Simulation summary

La$_{2}$Cu$_{4}$Zn$_{3}$Hg (No. 21) | PBEsol | density of states within about 0.4 eV of the Fermi energy 0.627 states/eV per atom | G$_{VRH}$ 16.01 GPa | aggregate Young's modulus Y (VRH) 45.23 GPa | highest Γ-point phonon frequency of the simulation cell 219.4 cm⁻¹ | E$_{mix}$ (ref. LaCu$_{2}$Zn$_{2}$ and LaCu$_{2}$Hg$_{2}$, both I4/mmm) 3.354 meV/atom | Poisson's ratio (Voigt–Reuss–Hill average) 0.412